Computed values

gas-phase reaction Rh(MeCp)(CO)2 → Rh(MeCp)(CO) + CO by a collision-limit estimate on ωB97M(2)//PBE0-D3(BJ) (remark: not checked against measurements; a ground state's spin is unsure) → log10 of an upper bound on the high-pressure rate constant in s⁻¹ at 200 °C -7.5, log10 of an upper bound on the high-pressure rate constant in s⁻¹ at 300 °C -3.1, log10 of an upper bound on the high-pressure rate constant in s⁻¹ at 400 °C 0.1
the gas-phase reaction Ca(acnac)2 → Ca(acnac) + acnac, acnac: 4-methylamino-3-penten-2-onato by a collision-limit estimate on CCSD(T)//PBE0-D3(BJ) (remark: not checked against measurements) → log10 of an upper bound on the high-pressure rate constant in s⁻¹ at 200 °C -31.6, log10 of an upper bound on the high-pressure rate constant in s⁻¹ at 300 °C -22.6, log10 of an upper bound on the high-pressure rate constant in s⁻¹ at 400 °C -16.2
gas-phase reaction Sb(OH)2 → Sb(OH) + OH by a collision-limit estimate on r2SCAN-D4//PBE0-D3(BJ) (remark: not checked against measurements) → log10 of an upper bound on the high-pressure rate constant in s⁻¹ at 200 °C -19.4, log10 of an upper bound on the high-pressure rate constant in s⁻¹ at 300 °C -13.1, log10 of an upper bound on the high-pressure rate constant in s⁻¹ at 400 °C -8.7
gas-phase reaction AlCl2(OAc) → AlCl2 + OAc by a collision-limit estimate on PBE0-D3(BJ) (remark: not checked against measurements) → log10 of an upper bound on the high-pressure rate constant in s⁻¹ at 200 °C -40.4, log10 of an upper bound on the high-pressure rate constant in s⁻¹ at 300 °C -29.9, log10 of an upper bound on the high-pressure rate constant in s⁻¹ at 400 °C -22.6
gas-phase reaction TiF4 → TiF3 + F by a collision-limit estimate on r2SCAN-D4//PBE0-D3(BJ) (remark: not checked against measurements) → log10 of an upper bound on the high-pressure rate constant in s⁻¹ at 200 °C -46.5, log10 of an upper bound on the high-pressure rate constant in s⁻¹ at 300 °C -35.3, log10 of an upper bound on the high-pressure rate constant in s⁻¹ at 400 °C -27.4
gas-phase reaction MnEt(CO)5 → MnEt(CO)4 + CO by a collision-limit estimate on CCSD(T)//PBE0-D3(BJ) (remark: not checked against measurements) → log10 of an upper bound on the high-pressure rate constant in s⁻¹ at 200 °C 7.8, log10 of an upper bound on the high-pressure rate constant in s⁻¹ at 300 °C 9.5, log10 of an upper bound on the high-pressure rate constant in s⁻¹ at 400 °C 10.7
the gas-phase reaction MoO2Cl2 → MoOCl2 + O by a collision-limit estimate on CCSD(T)//PBE0-D3(BJ) (remark: not checked against measurements) → log10 of an upper bound on the high-pressure rate constant in s⁻¹ at 200 °C -46.8, log10 of an upper bound on the high-pressure rate constant in s⁻¹ at 300 °C -35.4, log10 of an upper bound on the high-pressure rate constant in s⁻¹ at 400 °C -27.5
gas-phase reaction VCl3Br → VCl3 + Br by a collision-limit estimate on ωB97M(2)//PBE0-D3(BJ) (remark: not checked against measurements) → log10 of an upper bound on the high-pressure rate constant in s⁻¹ at 200 °C -11.9, log10 of an upper bound on the high-pressure rate constant in s⁻¹ at 300 °C -7.0, log10 of an upper bound on the high-pressure rate constant in s⁻¹ at 400 °C -3.5
the gas-phase reaction PH2(SMe) → PH2 + SMe by a collision-limit estimate on r2SCAN-D4//PBE0-D3(BJ) (remark: not checked against measurements) → log10 of an upper bound on the high-pressure rate constant in s⁻¹ at 200 °C -10.0, log10 of an upper bound on the high-pressure rate constant in s⁻¹ at 300 °C -5.1, log10 of an upper bound on the high-pressure rate constant in s⁻¹ at 400 °C -1.7
the gas-phase reaction Zr(NH2)4 → Zr(NH2)3 + NH2 by a collision-limit estimate on ωB97M-V//PBE0-D3(BJ) (remark: not checked against measurements) → log10 of an upper bound on the high-pressure rate constant in s⁻¹ at 200 °C -28.2, log10 of an upper bound on the high-pressure rate constant in s⁻¹ at 300 °C -20.2, log10 of an upper bound on the high-pressure rate constant in s⁻¹ at 400 °C -14.6
gas-phase reaction HfCpH3 → HfCpH2 + H by a collision-limit estimate on CCSD(T)//PBE0-D3(BJ) (remark: not checked against measurements) → log10 of an upper bound on the high-pressure rate constant in s⁻¹ at 200 °C -18.6, log10 of an upper bound on the high-pressure rate constant in s⁻¹ at 300 °C -12.2, log10 of an upper bound on the high-pressure rate constant in s⁻¹ at 400 °C -7.7
gas-phase reaction Si(tBu)4 → Si(tBu)3 + tBu by a collision-limit estimate on PBE0-D3(BJ) (remark: not checked against measurements) → log10 of an upper bound on the high-pressure rate constant in s⁻¹ at 200 °C -6.3, log10 of an upper bound on the high-pressure rate constant in s⁻¹ at 300 °C -1.3, log10 of an upper bound on the high-pressure rate constant in s⁻¹ at 400 °C 2.1
gas-phase reaction GeEt → Ge + Et by a collision-limit estimate on ωB97M(2)//PBE0-D3(BJ) (remark: not checked against measurements) → log10 of an upper bound on the high-pressure rate constant in s⁻¹ at 200 °C -9.4, log10 of an upper bound on the high-pressure rate constant in s⁻¹ at 300 °C -4.9, log10 of an upper bound on the high-pressure rate constant in s⁻¹ at 400 °C -1.8
gas-phase reaction [La(NEt2)3]2 → 2 La(NEt2)3 by a collision-limit estimate on r2SCAN-D4//PBE0-D3(BJ) (remark: not checked against measurements) → log10 of an upper bound on the high-pressure rate constant in s⁻¹ at 200 °C 0.1, log10 of an upper bound on the high-pressure rate constant in s⁻¹ at 300 °C 3.8, log10 of an upper bound on the high-pressure rate constant in s⁻¹ at 400 °C 6.4
gas-phase reaction MoO2Cl2(SMe2) → MoO2Cl2 + Me2S by a collision-limit estimate on CCSD(T)//PBE0-D3(BJ) (remark: not checked against measurements) → log10 of an upper bound on the high-pressure rate constant in s⁻¹ at 200 °C 11.9, log10 of an upper bound on the high-pressure rate constant in s⁻¹ at 300 °C 13.0
gas-phase reaction GaCl2(NH2) → GaCl2 + NH2 by a collision-limit estimate on ωB97M-V//PBE0-D3(BJ) (remark: not checked against measurements) → log10 of an upper bound on the high-pressure rate constant in s⁻¹ at 200 °C -21.6, log10 of an upper bound on the high-pressure rate constant in s⁻¹ at 300 °C -14.7, log10 of an upper bound on the high-pressure rate constant in s⁻¹ at 400 °C -9.9
the gas-phase reaction InH(NMe2)2 → InH(NMe2) + NMe2 by a collision-limit estimate on ωB97M(2)//PBE0-D3(BJ) (remark: not checked against measurements) → log10 of an upper bound on the high-pressure rate constant in s⁻¹ at 200 °C -8.1, log10 of an upper bound on the high-pressure rate constant in s⁻¹ at 300 °C -3.2, log10 of an upper bound on the high-pressure rate constant in s⁻¹ at 400 °C 0.2
gas-phase reaction WCl5(OiPr) → WCl5 + OiPr by a collision-limit estimate on ωB97M-V//PBE0-D3(BJ) (remark: not checked against measurements; unsure, as CCSD(T) disagrees; spin-orbit coupling is treated only roughly) → log10 of an upper bound on the high-pressure rate constant in s⁻¹ at 200 °C -9.3, log10 of an upper bound on the high-pressure rate constant in s⁻¹ at 300 °C -4.3, log10 of an upper bound on the high-pressure rate constant in s⁻¹ at 400 °C -0.9
gas-phase reaction [InHMe2]2 → 2 InHMe2 by a collision-limit estimate on CCSD(T)//PBE0-D3(BJ) (remark: not checked against measurements) → log10 of an upper bound on the high-pressure rate constant in s⁻¹ at 200 °C 8.3, log10 of an upper bound on the high-pressure rate constant in s⁻¹ at 300 °C 10.3, log10 of an upper bound on the high-pressure rate constant in s⁻¹ at 400 °C 11.7
the gas-phase reaction CuMe → Cu + Me by a collision-limit estimate on ωB97M(2)//PBE0-D3(BJ) (remark: not checked against measurements) → log10 of an upper bound on the high-pressure rate constant in s⁻¹ at 200 °C -11.3, log10 of an upper bound on the high-pressure rate constant in s⁻¹ at 300 °C -6.5, log10 of an upper bound on the high-pressure rate constant in s⁻¹ at 400 °C -3.2
gas-phase reaction PMe2(SMe) → PMe2 + SMe by a collision-limit estimate on CCSD(T)//PBE0-D3(BJ) (remark: not checked against measurements) → log10 of an upper bound on the high-pressure rate constant in s⁻¹ at 200 °C -11.9, log10 of an upper bound on the high-pressure rate constant in s⁻¹ at 300 °C -6.6, log10 of an upper bound on the high-pressure rate constant in s⁻¹ at 400 °C -2.8
gas-phase reaction Ag(iPrCp) → Ag + iPrCp by a collision-limit estimate on ωB97M-V//PBE0-D3(BJ) (remark: not checked against measurements) → log10 of an upper bound on the high-pressure rate constant in s⁻¹ at 200 °C 1.1, log10 of an upper bound on the high-pressure rate constant in s⁻¹ at 300 °C 3.9, log10 of an upper bound on the high-pressure rate constant in s⁻¹ at 400 °C 5.8
the gas-phase reaction RhCl(PF3)2 → RhCl(PF3) + PF3 by a collision-limit estimate on ωB97M(2)//PBE0-D3(BJ) (remark: not checked against measurements; spin-orbit coupling is treated only roughly; a ground state's spin is unsure) → log10 of an upper bound on the high-pressure rate constant in s⁻¹ at 200 °C -5.3, log10 of an upper bound on the high-pressure rate constant in s⁻¹ at 300 °C -1.1, log10 of an upper bound on the high-pressure rate constant in s⁻¹ at 400 °C 1.9
the gas-phase reaction Ge(OH)3 → Ge(OH)2 + OH by a collision-limit estimate on r2SCAN-D4//PBE0-D3(BJ) (remark: not checked against measurements) → log10 of an upper bound on the high-pressure rate constant in s⁻¹ at 200 °C -6.8, log10 of an upper bound on the high-pressure rate constant in s⁻¹ at 300 °C -2.7, log10 of an upper bound on the high-pressure rate constant in s⁻¹ at 400 °C 0.2
gas-phase reaction GaMe2(OSiH3) → GaMe2 + OSiH3 by a collision-limit estimate on ωB97M-V//PBE0-D3(BJ) (remark: not checked against measurements) → log10 of an upper bound on the high-pressure rate constant in s⁻¹ at 200 °C -34.0, log10 of an upper bound on the high-pressure rate constant in s⁻¹ at 300 °C -24.8, log10 of an upper bound on the high-pressure rate constant in s⁻¹ at 400 °C -18.4
gas-phase reaction Ir(CO)4 → Ir(CO)3 + CO by a collision-limit estimate on r2SCAN-D4//PBE0-D3(BJ) (remark: not checked against measurements) → log10 of an upper bound on the high-pressure rate constant in s⁻¹ at 200 °C 1.7, log10 of an upper bound on the high-pressure rate constant in s⁻¹ at 300 °C 4.6, log10 of an upper bound on the high-pressure rate constant in s⁻¹ at 400 °C 6.6
gas-phase reaction [ZnH(OEt)]2 → 2 ZnH(OEt) by a collision-limit estimate on CCSD(T)//PBE0-D3(BJ) (remark: not checked against measurements) → log10 of an upper bound on the high-pressure rate constant in s⁻¹ at 200 °C -1.2, log10 of an upper bound on the high-pressure rate constant in s⁻¹ at 300 °C 2.3, log10 of an upper bound on the high-pressure rate constant in s⁻¹ at 400 °C 4.8
the gas-phase reaction InMe2Br → InMe2 + Br by a collision-limit estimate on ωB97M-V//PBE0-D3(BJ) (remark: not checked against measurements) → log10 of an upper bound on the high-pressure rate constant in s⁻¹ at 200 °C -23.3, log10 of an upper bound on the high-pressure rate constant in s⁻¹ at 300 °C -16.3, log10 of an upper bound on the high-pressure rate constant in s⁻¹ at 400 °C -11.4
gas-phase reaction [ZnH(OtBu)]2 → 2 ZnH(OtBu) by a collision-limit estimate on ωB97M(2)//PBE0-D3(BJ) (remark: not checked against measurements) → log10 of an upper bound on the high-pressure rate constant in s⁻¹ at 200 °C 0.3, log10 of an upper bound on the high-pressure rate constant in s⁻¹ at 300 °C 3.6, log10 of an upper bound on the high-pressure rate constant in s⁻¹ at 400 °C 5.9
gas-phase reaction Ti(NEt2)(OMe)3 → Ti(OMe)3 + NEt2 by a collision-limit estimate on ωB97M-V//PBE0-D3(BJ) (remark: not checked against measurements; unsure, as CCSD(T) disagrees) → log10 of an upper bound on the high-pressure rate constant in s⁻¹ at 200 °C -8.8, log10 of an upper bound on the high-pressure rate constant in s⁻¹ at 300 °C -3.5, log10 of an upper bound on the high-pressure rate constant in s⁻¹ at 400 °C 0.2
gas-phase reaction GeCl2(PH3) → GeCl2 + PH3 by a collision-limit estimate on ωB97M-V//PBE0-D3(BJ) (remark: not checked against measurements; at the collision or kT/h limit) → log10 of an upper bound on the high-pressure rate constant in s⁻¹ at 200 °C 13.0, log10 of an upper bound on the high-pressure rate constant in s⁻¹ at 300 °C 13.1, log10 of an upper bound on the high-pressure rate constant in s⁻¹ at 400 °C 13.1
gas-phase reaction TiCl4(OH2) → TiCl4 + H2O by a collision-limit estimate on PBE0-D3(BJ) (remark: not checked against measurements; at the collision or kT/h limit) → log10 of an upper bound on the high-pressure rate constant in s⁻¹ at 200 °C 13.0